Computed values

We ran PET-MAD, in a cluster expansion on structures that the potential relaxed and DFT didn't on Nb9AuIn [I4mm] (pair: Au In) and found that its antisite fraction at 1000 K from an MLIP-based cluster expansion is 50 % and its cluster-expansion ordering energy based on a machine-learned interatomic potential is -6 meV/atom.